With ωB97X-D3(BJ), we obtain for gaseous HfCl(OMe) (name: chloro(methoxo)hafnium) a zero-point energy of 1.162 eV, a lowest harmonic wavenumber of 21 cm-1 and a highest harmonic wavenumber of 3131 cm-1.
Calculations on gaseous FeH2 (name: iron dihydride) with ωB97X-D3(BJ) yield a zero-point energy of 0.235 eV.
Calculations on gaseous InF3 (name: indium trifluoride) with ωB97X-D3(BJ) yield a zero-point energy of 0.141 eV.
Calculations on gaseous GaCl(NH3)⁻ (doublet, in loosely held pieces, anion of: amminechlorogallium) with ωB97X-D3(BJ) (remark: the ion is at best metastable) yield a zero-point energy of 1.005 eV, a lowest harmonic wavenumber of 71 cm-1 and a highest harmonic wavenumber of 3596 cm-1.
Calculations on gaseous HfCl3(OH)⁻ (doublet, anion of: trichloro(hydroxo)hafnium) with ωB97X-D3(BJ) yield a zero-point energy of 0.410 eV, a lowest harmonic wavenumber of 50 cm-1 and a highest harmonic wavenumber of 3969 cm-1.
With ωB97X-D3(BJ), we obtain for gaseous Pd(O2CH) (name: (formato)palladium) a zero-point energy of 0.627 eV, a lowest harmonic wavenumber of 180 cm-1 and a highest harmonic wavenumber of 3062 cm-1.
Calculations on gaseous Ru(CO)4(OH2)⁻ (doublet, in loosely held pieces, anion of: aquatetracarbonylruthenium) with ωB97X-D3(BJ) yield a zero-point energy of 1.483 eV.
With ωB97X-D3(BJ), we obtain for gaseous Ni(CO)2(py) (name: dicarbonyl(pyridine)nickel) a zero-point energy of 2.923 eV.